OH-terminated amorphous SiO<sub>2</sub> (4.1 OH nm⁻²), tricarbonyl(cycloheptatriene)molybdenum adsorbed on a full inhibitor layer of bis(dimethylamino)dimethylsilane (bound by SiMe2(NMe2)2 + H* → SiC4H12N* + C2H7N; 2.1 per nm²), less one molecule per cell,, in-plane cell area 1.45 nm² | optB88-vdW//r2SCAN+rVV10 (remark: not checked against measurements; one patch of a glass that a learned potential made; the reference layer relaxed to a lower form; the slab has a lower form) | E<sub>ads</sub> of the molecule (negative = bound): -1.04 eV
IGZO (InGaZnO<sub>4</sub>) (P2/m), complex formed by Ga-site Sn and the O self-interstitial, Ga and Zn ordered in rows, charge 0, spin 1/2, about C1 symmetry, nucleus: Sn with 6 O at 2.00 to 2.21 Å, part of the defect, 3.9 Å from the atom with the most spin | r2SCAN on HSE06 geometries (remark: this charge is never the stable one; the isotropic part lacks core polarization) | a<sub>iso</sub>(¹¹⁹Sn): 135 MHz | anisotropic ¹¹⁹Sn hyperfine coupling constant b (A∥ = a + 2b): -4.25 MHz
GaCl<sub>3</sub>(ads) on surface-fluorinated monoclinic-phase HfO<sub>2</sub>(-111) with 18.3 F per 100 Å², associative (non-dissociative) adsorption at 0.76 nm⁻² | HSE06-D3//r2SCAN+rVV10 (remark: not checked against measurements; counts from the monomer, though the vapour can be largely dimers; the surface is metastable, as it has a lower form; a bond of the surface opens) | E<sub>ad</sub> (negative values indicate attraction to the surface): -1.09 eV
Si(100)(2×1) saturated with one OH/H pair per dimer (all OH on one side of the row), MoO2Cl2 adsorbed, in-plane cell area 1.18 nm² | r2SCAN+rVV10 (remark: not checked against measurements) | E<sub>ads</sub> of the molecule (negative = bound): -0.95 eV
cerium-doped tetragonal-phase ZrO<sub>2</sub> (P42/nmc), doping level 6.25% of cation sites, Zr<sub>30</sub>Ce<sub>2</sub>O<sub>64</sub> SQS supercell, one configuration, matched to the polar phase's (111) plane at -1% biaxial strain, own lowest-energy orientation | r2SCAN+rVV10 (remark: not checked against measurements) | smallest of the three pseudocubic lattice parameters: 5.091 Å | intermediate pseudo-cubic cell parameter: 5.096 Å | longest edge of the pseudocubic cell: 5.218 Å
the reaction CH3CHC* → CH2CHC* + H* on Si-terminated Mo3Si(110) | optB88-vdW//rev-vdW-DF2 (remark: not checked against measurements) | ΔE<sub>rxn</sub> (species adsorbed separately): 0.38 eV
GeCl(OH)<sub>2</sub>-OGeH<sub>3</sub> in water, dash indicates the target bond, before onset of attack | ωB97M-V/SMD//B3LYP-D4 | WBI(Ge–O_leaving): 0.82 | IAO net charge q(Ge) of the central atom: 1.62 e | partial charge on the leaving oxygen from intrinsic atomic orbital analysis: -0.94 e | HOMO eigenvalue: -10.974 eV | orbital energy of the possibly diffuse LUMO: 0.401 eV
supported Co_2 cluster on a single layer of WS<sub>2</sub>, minimum-energy configuration found, non-reacted with the surface | r2SCAN+rVV10 (remark: this method missed its lab check; rests on an intact structure that is metastable against reacting with the surface; the reference is hcp Co, though this method puts fcc lower) | formation energy per atom relative to the bulk metal: 2.54 eV
gaseous SiF2Br, name: bromodifluorosilyl radical | ωB97X-D3(BJ) | harmonic vibrational wavenumber (mode 1 of 6, in increasing order): 185 cm^-1 | harmonic vibrational wavenumber (mode 2 of 6, in increasing order): 224 cm^-1 | harmonic vibrational wavenumber (mode 3 of 6, in increasing order): 339 cm^-1 | harmonic vibrational wavenumber (mode 4 of 6, in increasing order): 465 cm^-1 | harmonic vibrational wavenumber (mode 5 of 6, in increasing order): 869 cm^-1 | harmonic vibrational wavenumber (mode 6 of 6, in increasing order): 940 cm^-1
the gas-phase abstraction MoO2I2 + SiCl3 → MoO2I + SiCl3I | ωB97M-V//ωB97X-D3(BJ) (remark: this method missed its lab check on transition metals' reaction enthalpies) | Δ<sub>r</sub>H(298 K): -43.8 kJ mol⁻¹ | free enthalpy of reaction Δ<sub>r</sub>G at 100 °C and 1 bar: -47.4 kJ mol⁻¹ | free enthalpy of reaction Δ<sub>r</sub>G at 200 °C and 1 bar: -48.3 kJ mol⁻¹ | free enthalpy of reaction Δ<sub>r</sub>G at 300 °C and 1 bar: -49.2 kJ mol⁻¹ | free enthalpy of reaction Δ<sub>r</sub>G at 400 °C and 1 bar: -50.1 kJ mol⁻¹
addition reaction WO<sub>2</sub>Cl<sub>2</sub> + BCl<sub>3</sub> → WO(BCl<sub>2</sub>O)Cl<sub>3</sub> in the gas phase | PBE0-D3(BJ) on a saddle from the learned potential OrbMol-v2 (remark: not checked against measurements; DFT didn't confirm this saddle) | relative electronic energy ΔE of the singlet TS (separated reactants as zero): -6.2 kJ mol⁻¹
Al<sub>7</sub>ScN<sub>8</sub> (Cm), Zn interstitial, chemically ordered alloy | DD-RSH-CAM (remark: a charge may not be stable; a lower state may be missing; not converged with the cell's size; this method missed its lab check) | (−/2−) CTL above the VBM: 5.81 eV | (−/2−) CTL below the CBM: 0.20 eV
the reactant complex of the gas-phase insertion SiH2I2 + SiH2 → SiH2ISiH2I, singlet | ωB97X-D3(BJ) | d(Si–I) for the bond broken by the reaction: 2.43 Å | bond order (Mayer) of the Si–I bond broken on going from reactants to products: 1.14 | Si–Si distance (bond formed in the reaction): 2.39 Å | Mayer bond index for the Si-Si bond formed by the reaction: 0.67 | Si–I distance (bond formed in the reaction): 4.02 Å | silicon-iodine bond order from Mayer analysis for the bond that the reaction forms: 0.04
Mo-on-Mo(110) thermal ALD (precursor: Mo(C3H5)(C5H5)(CO)2, first co-reactant: O<sub>2</sub>, second co-reactant: H<sub>2</sub>), doses: 10 Pa for 2 s then 100 Pa for 10 s then 100 Pa for 10 s, with 5 s purges | a mean-field microkinetic model on RPBE//rev-vdW-DF2 (worse than guessing on published processes) (remark: this model missed its lab check; the precursor already loosens a ligand as it lands; the model has no sink for the precursor's carbon, so any that stays limits growth; saturation is unsure, as dense layers rebuild the surface) | lower bound of the atomic layer deposition temperature window, scanned over 50–400 °C: 275 °C
hydrogenated amorphous silicon carbonitride (SiCN:H) with 39% H (modelled as Si36N22C28H54), one CO2 molecule, at one cell's bottleneck, centred 2.18 Å from the nearest atom of the undisturbed glass, closest contact O to H 2.37 Å | transition-state theory on r2SCAN+rVV10 (remark: not checked against measurements; the glass is a bond-switching model; may hold only below about 10^4 Pa; for the intact gas, which may also react with the glass; the top is approximate, as no saddle converged; uncertain by an order of magnitude or more; a real film may be far more permeable) | log10 permeability coefficient (mol m⁻¹ s⁻¹ Pa⁻¹) for that cell at 25 °C, dilute gas: -13.9
dissociative ionization of gas-phase GeOI<sub>2</sub> by electron impact to give GeI<sub>2</sub>⁺ + O + 2e⁻ | PBE0-D3(BJ)//ωB97X-D3(BJ) (remark: not checked against measurements) | thermochemical threshold at 0 K: 12.27 eV